Task: estimate the revPBE+D3 result for In2GaSb3 (I-4m2).
Answer: bulk modulus B 45 GPa

Q: What does r²SCAN give for FeSi-type ruthenium monosilicide (#198)?
A: The volume is 13.1 Å³/atom.